Crystal & Case & Method & Remark & Result \\
\hline
the reaction Ru(CO)5* + O* → Ru(CO)4* + CO2* on Ru(0001) precovered with 5.0 O per nm² & 1.59 nm² cell & optB88-vdW//rev-vdW-DF2 & the same calculation in rev-vdW-DF2 missed its lab check on clean surfaces' barriers; the barrier may be far too high, as the path may not begin at the reactant's lowest pose; the clean surface was searched harder than the layer; the clean surface's cell may differ in width; the clean surface's value is doubtful & change in apparent activation energy relative to the clean surface, both measured from the gas phase 2.18 eV \\
amorphous SiO2 with 4.1 OH per nm² & reaction O-H* + O-Co(iPr-amd)* → (O)2Co* + HiPr-amd (later ligand exchange; following O-H* + Co(iPr-amd)2 → O-Co(iPr-amd)* + HiPr-amd; the grafted Co is bonded to one O of the surface; iPr-amd = N,N'-diisopropylacetamidinato), 1.45 nm² cell & RPBE//r2SCAN+rVV10 & not checked against measurements; may be largely strain; one patch of a glass that a learned potential made; the reference surface isn't in its lowest form & product desorption energy 0.82 eV \\